{"compound": "fourth transition state in the aqueous cleavage of the Si-Sb bond of SiF3-SbH2 (a cluster model of antimony-doped silicon) by OH⁻", "system": "3 further explicit waters, etchant at 1 mol/L, associative path; at this point: H transfer", "method": "B3LYP-D4/C-PCM", "Si-Sb distance (bond to the leaving group) [Å]": 4.304, "magnitude of the imaginary frequency [cm-1]": 1283}